Calculations on Sn on the Ge site (next to 2 C and 2 Si) in orthorhombic Ge₂Si₇C in Imm2 (Sn doping level: 10%) with HSE06 yield a calculated widest gap near the Fermi level of 0.350 eV and a calculated gap between filled and empty levels of 0.350 eV.